{"compound": "PtTeSe on Bi2Se3", "method": "r²SCAN+rVV10 with HSE06 band edges", "conduction band step from Bi2Se3 to PtTeSe [eV]": 0.917}
{"compound": "LiC(011) with a Ba2ZnSb2(010) overlayer", "method": "r²SCAN+rVV10", "separation work [J/m^2]": 0.455, "d_min (film–substrate) [angstrom]": 2.93, "interface dipole [eV]": 0.463}
{"compound": "MoxW1−xTe2 (x = 0.75)/PtSeS vdW heterojunction", "method": "r²SCAN+rVV10", "binding energy Eb [meV Å⁻²]": 16.1, "interlayer spacing [angstrom]": 3.56, "interface dipole [eV]": -0.218}
{"compound": "Pm-3m KNiF3(100) on Fd-3m ZnAl2O4(100)", "method": "r²SCAN+rVV10", "d_min (film–substrate) [angstrom]": 1.73, "interface dipole [eV]": -2.33}
{"compound": "tetragonal BaTiO3(100) with a PbSe(100) overlayer", "method": "r²SCAN+rVV10", "separation work [J/m^2]": 0.597, "d_min (film–substrate) [angstrom]": 2.57, "interface dipole [eV]": -0.131}
{"compound": "CuPd(110) bonded to PbF2(111)", "method": "r²SCAN+rVV10 with HSE06 band edges", "n-type Schottky barrier [eV]": 2.67}
{"compound": "junction between Ge and Si1−xGex (x = 0.46875), coherently strained to (001)-oriented Si0.3125Ge0.6875", "method": "HSE06 with spin–orbit coupling", "conduction band step from Ge to Si0.53125Ge0.46875 [eV]": -0.310, "valence band step from Si0.53125Ge0.46875 to Ge [eV]": 0.461, "theoretical energy gap of Ge [eV]": 0.699, "theoretical energy gap of Si0.53125Ge0.46875 [eV]": 0.850}
{"compound": "junction between In0.1875Al0.125Ga0.6875As and In0.25Al0.25Ga0.5As0.9375Sb0.0625, coherently strained to (001)-oriented GaAs", "method": "HSE06 with spin–orbit coupling", "conduction band step from In0.1875Al0.125Ga0.6875As to In0.25Al0.25Ga0.5As0.9375Sb0.0625 [eV]": 0.0634, "valence band step from In0.25Al0.25Ga0.5As0.9375Sb0.0625 to In0.1875Al0.125Ga0.6875As [eV]": -0.0719, "theoretical energy gap of In0.1875Al0.125Ga0.6875As [eV]": 1.23, "theoretical energy gap of In0.25Al0.25Ga0.5As0.9375Sb0.0625 [eV]": 1.22}
{"compound": "GaAsO4(0001) with a CuAu3(111) overlayer", "method": "r²SCAN+rVV10 with HSE06 band edges", "remark": "this method failed a lab check: a barrier's change between two metals on one substrate", "n-type Schottky barrier [eV]": 1.40, "p-type Schottky barrier [eV]": 3.91}
{"compound": "NdOBr(001) with a cubic TaN(100) overlayer", "method": "r²SCAN+rVV10 with HSE06 band edges", "remark": "this method failed a lab check: a barrier's change between two metals on one substrate; 4f levels left out", "n-type Schottky barrier [eV]": 0.641, "p-type Schottky barrier [eV]": 4.85}
{"compound": "R-3m Sr3V2O8(0001) on P-4m2 AlGaAs2(100) [zincblende (110)]", "method": "r²SCAN+rVV10", "separation work [J/m^2]": 0.741, "d_min (film–substrate) [angstrom]": 1.80, "interface dipole [eV]": -2.89}
{"compound": "Xe(110) with a FeRh(110) overlayer", "method": "r²SCAN+rVV10", "d_min (film–substrate) [angstrom]": 3.27, "interface dipole [eV]": 0.806}
{"compound": "Pnma GeSe(100) on Pmn21 AgCu2PS4(010)", "method": "r²SCAN+rVV10 with HSE06 band edges", "valence band step from AgCu2PS4 to GeSe [eV]": 0.945, "conduction band step from AgCu2PS4 to GeSe [eV]": -0.218}
{"compound": "Ca2ZnN2(001)/rhombohedral Ga2O3(0001) heterointerface", "method": "r²SCAN+rVV10 with HSE06 band edges", "valence band step from Ga2O3 to Ca2ZnN2 [eV]": 4.15, "conduction band step from Ga2O3 to Ca2ZnN2 [eV]": 1.11}
{"compound": "SnSe2/InSe vdW heterojunction", "method": "HSE06 with r²SCAN's spin-orbit shift", "theoretical energy gap of InSe [eV]": 2.39, "theoretical energy gap of SnSe2 [eV]": 1.45}
{"compound": "cubic LaAlO3(100) with a TiAl3(001) overlayer", "method": "r²SCAN+rVV10 with HSE06 band edges", "remark": "this method failed a lab check: a barrier's change between two metals on one substrate", "n-type Schottky barrier [eV]": 0.863, "p-type Schottky barrier [eV]": 4.01}
{"compound": "hexagonal GaN(11-20) with an YRh2(100) overlayer", "method": "r²SCAN+rVV10", "d_min (film–substrate) [angstrom]": 2.13, "interface dipole [eV]": -0.433}
{"compound": "Cmcm KCuO2(110) on F-43m SiC(111)B", "method": "r²SCAN+rVV10", "separation work [J/m^2]": 1.93, "d_min (film–substrate) [angstrom]": 1.51, "interface dipole [eV]": -2.48}
{"compound": "InP(111)B with a CaIn2P2(0001) overlayer, fit 2", "method": "r²SCAN+rVV10", "separation work [J/m^2]": 1.74, "d_min (film–substrate) [angstrom]": 2.49, "interface dipole [eV]": -1.22}
{"compound": "GdGaO3(001) with a δ-NbN(100) overlayer", "method": "r²SCAN+rVV10", "d_min (film–substrate) [angstrom]": 2.08, "interface dipole [eV]": -0.293}
{"compound": "C2/m NbAs2(20-1) on P2/c LuTaO4(11-1)", "method": "r²SCAN+rVV10 with HSE06 band edges", "remark": "this method failed a lab check: a barrier's change between two metals on one substrate", "n-type Schottky barrier [eV]": 2.19, "p-type Schottky barrier [eV]": 3.52}
{"compound": "Cu6Sn5(110) with a Nb3S4(10-10) overlayer", "method": "r²SCAN+rVV10", "separation work [J/m^2]": 1.56, "d_min (film–substrate) [angstrom]": 2.25, "work function difference (Nb3S4 minus Cu6Sn5) [eV]": -0.768}
{"compound": "La4O4Se3(110)/hexagonal MoTe2(0001) heterointerface", "method": "r²SCAN+rVV10 with HSE06 band edges", "valence band step from MoTe2 to La4O4Se3 [eV]": 0.382, "conduction band step from MoTe2 to La4O4Se3 [eV]": 1.40}
{"compound": "Li2O(111) with an Ag(111) overlayer", "method": "r²SCAN+rVV10", "d_min (film–substrate) [angstrom]": 2.67, "interface dipole [eV]": 1.62}
{"compound": "P-6m2 LiPd(10-11) on Fm-3m Cu(111), fit 2", "method": "r²SCAN+rVV10", "separation work [J/m^2]": 2.54, "d_min (film–substrate) [angstrom]": 2.31, "work function difference (LiPd minus Cu) [eV]": -1.24}
{"compound": "Fm-3m ThO2(110) on I-42d CuGaS2(101)", "method": "r²SCAN+rVV10 with HSE06 band edges", "valence band step from CuGaS2 to ThO2 [eV]": -2.06, "conduction band step from CuGaS2 to ThO2 [eV]": 1.79}
{"compound": "junction between ZnxCd1−xSe (x = 0.5) and Cd0.375Mg0.625S0.4375Se0.5625, coherently strained to (001)-oriented InP", "method": "HSE06 with spin–orbit coupling", "conduction band step from Zn0.5Cd0.5Se to Cd0.375Mg0.625S0.4375Se0.5625 [eV]": 0.428, "valence band step from Cd0.375Mg0.625S0.4375Se0.5625 to Zn0.5Cd0.5Se [eV]": 0.665, "theoretical energy gap of Zn0.5Cd0.5Se [eV]": 1.75, "theoretical energy gap of Cd0.375Mg0.625S0.4375Se0.5625 [eV]": 2.84}
{"compound": "MoSTe/SbI3 vdW heterojunction", "method": "r²SCAN+rVV10 with HSE06 band edges", "conduction band step from SbI3 to MoSTe [eV]": 0.756}
{"compound": "Ir(111) bonded to YF3(010)", "method": "r²SCAN+rVV10", "interfacial separation [angstrom]": 2.78}
{"compound": "AgInTe2(110) with a NaI(110) overlayer", "method": "r²SCAN+rVV10", "separation work [J/m^2]": 0.461, "d_min (film–substrate) [angstrom]": 2.97, "interface dipole [eV]": -0.682}
{"compound": "CaZrO3(001) with a Fe(110) overlayer, fit 2", "method": "r²SCAN+rVV10", "remark": "this method failed a lab check: work of separation", "separation work [J/m^2]": 1.69}
{"compound": "CaO2H2(0001) with an Al(111) overlayer", "method": "r²SCAN+rVV10", "remark": "this method failed a lab check: work of separation", "separation work [J/m^2]": 0.286}